Computed values

| Compound | Case | Method | Remark | Minimum nonbonded Cl(ads)···Ti(surf) distance [Å] | Largest adsorption-induced change in B-Cl bond length [Å] |
|---|---|---|---|---|---|
| BCl₃ on TiN(111) capped by 1 ML F in the N lattice sites of the next layer | 1.08 intact molecules per nm² | r2SCAN+rVV10 | an idealized termination | 4.09 | 0.001 |